1. Pt on GaN(000-1): r²SCAN interface energy -0.03 J/m²
2. NbSi2/H-terminated diamond(111) Schottky contact: r²SCAN interface energy 1.32 J/m²
3. ZrRuSi on GaN(000-1): r²SCAN interface energy -0.30 J/m²
4. NbB2 on BAs(001): r²SCAN interface energy 1.99 J/m²
5. WSi2/6H-SiC(0001) Schottky contact: r²SCAN interface energy 2.44 J/m²
6. ErSi/InAs(001) Schottky contact: r²SCAN interface energy -0.32 J/m²
7. NiZn/β-Ga2O3(100) Schottky contact: r²SCAN interface energy 0.40 J/m²
8. Sc3CoC4/c-BN(110) Schottky contact: r²SCAN interface energy 1.89 J/m²
9. Ti5Sn3/AlGaN2(000-1) Schottky contact: r²SCAN interface energy 0.22 J/m²
10. ZrSi/N-terminated diamond(001) Schottky contact: r²SCAN interface energy 2.14 J/m²
11. TiGe2/SiGe(001) Schottky contact: r²SCAN interface energy 1.26 J/m²
12. TiB2 on β-Ga2O3(001): r²SCAN interface energy 1.78 J/m²
13. Cr on AlAs(001): r²SCAN interface energy 1.95 J/m²
14. LaCu2/Ga2AsSb(001) Schottky contact: r²SCAN interface energy -1.20 J/m²
15. ZrGe2/3C-SiC(001) Schottky contact: r²SCAN interface energy 1.94 J/m²
16. HfSi2/O-terminated diamond(001) Schottky contact: r²SCAN interface energy -5.90 J/m²